DFT results

## atomic H adsorbed on Al-terminated Al3Ti(110) precovered with 11.4 Cl per nm², 1.4 nm² cell
rev-vdW-DF2 results
remark: the surface itself rearranges; the layer rearranges into a lower form than its reference; an adsorbed state may be short-lived; the layer has a lower arrangement that the search missed; may include a further rebuilding of the surface
Bader charge on the adsorbate (net): -0.87 e
adsorption-induced work function shift Δφ: 0.00 eV
maximum harmonic vibrational wavenumber of the adsorbate: 1312 cm^-1

## H2 adsorbed on silicon-terminated RhSi(011) with the MnP structure (lattice axes b < a < c) and a precoverage of 12.6 Si per nm², surface cell area 1.58 nm²
rev-vdW-DF2 results
remark: the search may have missed a lower arrangement of the layer
Bader charge on the adsorbate (net): -0.01 e
adsorption-induced work function shift Δφ: 0.00 eV
maximum harmonic vibrational wavenumber of the adsorbate: 4263 cm^-1

## HCOOH adsorbed on the Mo(321) surface with 1.8 preadsorbed acetylacetonate ligands per nm², 1.67 nm² cell, acac: acetylacetonate
rev-vdW-DF2 results
remark: the layer has a lower arrangement that the search missed
Bader charge on the adsorbate (net): -0.84 e
adsorption-induced work function shift Δφ: 0.08 eV
maximum harmonic vibrational wavenumber of the adsorbate: 3446 cm^-1

## CH3O adsorbed on the MeCp-precovered Ru(0001) surface (1.9 MeCp/nm²), surface cell area 1.59 nm²
rev-vdW-DF2 results
Bader charge on the adsorbate (net): -0.53 e
adsorption-induced work function shift Δφ: -0.14 eV
maximum harmonic vibrational wavenumber of the adsorbate: 2964 cm^-1

## SiH2(NEt2)2 adsorbed on fluorinated rutile SnO2(110), with 4.7 terminal F and 4.7 bridging F per nm², coverage 0.58 per nm², intact
r2SCAN+rVV10 results
remark: the gap nearly closes, so it's sensitive to the cell and method; at best metastable, as a reacted form is lower in r2SCAN+rVV10
Bader charge on the adsorbate (net, positive for electron loss): 0.96 e
adsorbate-induced shift of the vacuum level: -2.73 eV
size of the Hirshfeld-partitioned spin moment on the adsorbed species: 0.96 μB

## GaMe3 adsorbed on hydroxylated monoclinic ZrO2(001), with 7.5 bridging OH per nm², molecular adsorption, coverage 0.93 nm⁻²
r2SCAN+rVV10 results
Bader charge on the adsorbate (net, positive for electron loss): -0.04 e
adsorbate-induced shift of the vacuum level: 0.25 eV

## Ti(N(CH3)2)4 adsorbed on Si-terminated C54-TiSi2(111) precovered with 13.2 H per nm², 1.82 nm² cell
rev-vdW-DF2 results
remark: the surface itself rearranges; the layer rearranges into a lower form than its reference; the layer has a lower arrangement that the search missed; the search may have missed a lower arrangement of the layer; may include a further rebuilding of the surface
Bader charge on the adsorbate (net): 0.00 e
adsorption-induced work function shift Δφ: -1.24 eV
maximum harmonic vibrational wavenumber of the adsorbate: 3045 cm^-1

## SiH3N(CH3)2 adsorbed on Si-terminated CoSi2(111) precovered with 2.7 Me-amd per nm², 1.49 nm² cell, Me-amd: N,N'-dimethylacetamidinate
rev-vdW-DF2 results
remark: an adsorbed state may be short-lived; the layer has a lower arrangement that the search missed
Bader charge on the adsorbate (net): -0.01 e
adsorption-induced work function shift Δφ: 0.13 eV
maximum harmonic vibrational wavenumber of the adsorbate: 3015 cm^-1

## OH adsorbed on the Rh(111) surface with 1.3 preadsorbed acetylacetonate ligands per nm², 1.57 nm² cell, acac: acetylacetonate
rev-vdW-DF2 results
Bader charge on the adsorbate (net): -0.41 e
adsorption-induced work function shift Δφ: 0.01 eV
maximum harmonic vibrational wavenumber of the adsorbate: 3400 cm^-1

## C2 on Al/Cu-terminated θ-CuAl2(101)
rev-vdW-DF2 results
remark: the surface itself rearranges
Bader charge on the adsorbate (net): -2.40 e
ΔWF on adsorption, 1.41 nm² per adsorbate: -0.05 eV
maximum harmonic vibrational wavenumber of the adsorbate: 1441 cm^-1

## Si2Cl6 on a Ge(100)-(2×1) slab whose dimer atoms each carry one H, molecular adsorption, coverage 0.78 nm⁻²
r2SCAN+rVV10 results
Bader charge on the adsorbate (net, positive for electron loss): -0.06 e
adsorbate-induced shift of the vacuum level: 0.09 eV

## Al(N(CH3)2)Cp adsorbed on Al/Ru-terminated RuAl(110)
rev-vdW-DF2 results
remark: an adsorbate's ring lies on the surface, and has nearly left its metal; some starts fell apart, so it may be short-lived
Bader charge on the adsorbate (net): 0.03 e
ΔWF on adsorption, 1.01 nm² per adsorbate: -1.00 eV
maximum harmonic vibrational wavenumber of the adsorbate: 3087 cm^-1

## WCl5 adsorbed on α-cristobalite SiO2(101) with 4.9 F per nm², molecular adsorption, coverage 0.61 nm⁻²
r2SCAN+rVV10 results
Bader charge on the adsorbate (net, positive for electron loss): 0.02 e
adsorbate-induced shift of the vacuum level: 0.10 eV
size of the Hirshfeld-partitioned spin moment on the adsorbed species: 0.99 μB

## cyclo[CCHCHCHCH] adsorbed on Si-terminated Mo3Si(110) precovered with 20.7 Si per nm², 1.35 nm² cell
rev-vdW-DF2 results
remark: the surface itself rearranges; the layer rearranges into a lower form than its reference; an adsorbed state may be short-lived; the layer is metastable
Bader charge on the adsorbate (net): -1.28 e
adsorption-induced work function shift Δφ: -0.26 eV
maximum harmonic vibrational wavenumber of the adsorbate: 3131 cm^-1

## SiH3N(CH3)2 adsorbed on the Co/Si-terminated (100) surface of CoSi at an acetylacetonate precoverage of 2.6 nm⁻², 1.56 nm² cell, acac: acetylacetonate
rev-vdW-DF2 results
remark: it may split as it lands
Bader charge on the adsorbate (net): 0.00 e
adsorption-induced work function shift Δφ: 0.04 eV
maximum harmonic vibrational wavenumber of the adsorbate: 3007 cm^-1

## adsorbed SiH2I on tetragonal WSi2(112) (Si termination, 14.5 F/nm² preadsorbed), surface cell area 1.24 nm²
rev-vdW-DF2 results
remark: the surface itself rearranges; the layer rearranges into a lower form than its reference; the layer has a lower arrangement that the search missed; may include a further rebuilding of the surface
Bader charge on the adsorbate (net): 0.24 e
adsorption-induced work function shift Δφ: -0.41 eV
maximum harmonic vibrational wavenumber of the adsorbate: 2204 cm^-1

## Mo(PF3)3 adsorbed on Mo/Si-terminated tetragonal MoSi2(110)
rev-vdW-DF2 results
remark: a ligand is bound by another atom than usual
Bader charge on the adsorbate (net): -0.59 e
ΔWF on adsorption, 1.61 nm² per adsorbate: 0.60 eV
maximum harmonic vibrational wavenumber of the adsorbate: 806 cm^-1

## CH3CH2CH adsorbate on Al/Cu-terminated η2-CuAl(001) slab (axes b < c < a)
rev-vdW-DF2 results
Bader charge on the adsorbate (net): -1.30 e
ΔWF on adsorption, 1.23 nm² per adsorbate: 0.08 eV
maximum harmonic vibrational wavenumber of the adsorbate: 2997 cm^-1

## Al(CH3)3* on Br-precovered Al-terminated γ-TiAl(110) (7.3 Br per nm²), surface cell area 1.37 nm²
rev-vdW-DF2 results
remark: the surface itself rearranges; an adsorbed state may be short-lived; it may split as it lands; the layer has a lower arrangement that the search missed; may include a further rebuilding of the surface
Bader charge on the adsorbate (net): 0.04 e
adsorption-induced work function shift Δφ: -0.35 eV
maximum harmonic vibrational wavenumber of the adsorbate: 3057 cm^-1

## atomic H adsorbed on Ni/Si-terminated NiSi(111) precovered with 6.0 I per nm², 1.16 nm² cell
rev-vdW-DF2 results
Bader charge on the adsorbate (net): -0.62 e
adsorption-induced work function shift Δφ: 0.17 eV
maximum harmonic vibrational wavenumber of the adsorbate: 2098 cm^-1

## I-precovered Ir(111) (4.8 I per nm²) with adsorbed CH3CH2I, surface cell area 1.03 nm²
rev-vdW-DF2 results
Bader charge on the adsorbate (net): 0.22 e
adsorption-induced work function shift Δφ: -0.27 eV
maximum harmonic vibrational wavenumber of the adsorbate: 3055 cm^-1

## OH adsorbed on AlN(0001), with three F for every four top Al atoms, coverage 1.00 per nm², intact
r2SCAN+rVV10 results
remark: the slab has an unscreened polarization field; a bond of the surface opens
Bader charge on the adsorbate (net, positive for electron loss): -0.86 e
adsorbate-induced shift of the vacuum level: -0.47 eV
size of the Hirshfeld-partitioned spin moment on the adsorbed species: 0.00 μB

## CH2CHCH on Al-terminated Ni2Al3(10-11)
rev-vdW-DF2 results
Bader charge on the adsorbate (net): -1.58 e
ΔWF on adsorption, 1.21 nm² per adsorbate: -0.06 eV
maximum harmonic vibrational wavenumber of the adsorbate: 3005 cm^-1

## Zr(NMe2)4 adsorbed on GaN(0001), with NH2 on three in four of the top Ga atoms and NH3 on the rest, coverage 0.95 per nm², intact
r2SCAN+rVV10 results
remark: the slab has an unscreened polarization field
Bader charge on the adsorbate (net, positive for electron loss): 0.01 e
adsorbate-induced shift of the vacuum level: -0.11 eV

## HI on Si-precovered (7.9 nm⁻²), Si-terminated TaSi2(10-12), surface cell area 1.53 nm²
rev-vdW-DF2 results
Bader charge on the adsorbate (net): -0.11 e
adsorption-induced work function shift Δφ: 0.13 eV
maximum harmonic vibrational wavenumber of the adsorbate: 1654 cm^-1

## atomic I adsorbed on Si-terminated NbSi2(10-12) precovered with 7.8 F per nm², 1.53 nm² cell
rev-vdW-DF2 results
remark: the surface itself rearranges; the layer has a lower arrangement that the search missed
Bader charge on the adsorbate (net): -0.33 e
adsorption-induced work function shift Δφ: -0.16 eV
maximum harmonic vibrational wavenumber of the adsorbate: 125 cm^-1

## aniline adsorbed on hydroxylated tetragonal SrTiO3(001), SrO-ended, with 3.3 OH that bridge two Sr and 3.3 lattice OH per nm², coverage 0.83 per nm², intact
r2SCAN+rVV10 results
remark: the real surface's reconstruction is left out; the surface is metastable, as it has a lower form; a bond of the surface opens
Bader charge on the adsorbate (net, positive for electron loss): -0.02 e
adsorbate-induced shift of the vacuum level: 0.06 eV

## CH3 adsorbed on Ni-terminated δ-Ni2Si(100) (axes b < a < c) precovered with 5.7 CO per nm², 1.05 nm² cell
rev-vdW-DF2 results
Bader charge on the adsorbate (net): -0.57 e
adsorption-induced work function shift Δφ: -0.13 eV
maximum harmonic vibrational wavenumber of the adsorbate: 3032 cm^-1

## RuCp2 adsorbed on fluorinated bixbyite Y2O3(111), with 9.3 F per nm², molecular adsorption, coverage 0.52 nm⁻²
r2SCAN+rVV10 results
remark: one of several forms of this termination
Bader charge on the adsorbate (net, positive for electron loss): 0.05 e
adsorbate-induced shift of the vacuum level: -0.37 eV

## adsorbed Al(CH3)2 on RhAl(110) (mixed Al/Rh termination, Cl precoverage 5.9 nm⁻²), surface cell area 1.01 nm²
rev-vdW-DF2 results
Bader charge on the adsorbate (net): 1.03 e
adsorption-induced work function shift Δφ: -0.33 eV
maximum harmonic vibrational wavenumber of the adsorbate: 3062 cm^-1

## Al(N(CH3)2)3 adsorbed on Al/Ni-terminated NiAl(110) precovered with 4.3 N(CH3)2 per nm², 1.64 nm² cell
rev-vdW-DF2 results
remark: the search may have missed a lower arrangement of the layer
Bader charge on the adsorbate (net): 0.01 e
adsorption-induced work function shift Δφ: -0.04 eV
maximum harmonic vibrational wavenumber of the adsorbate: 2999 cm^-1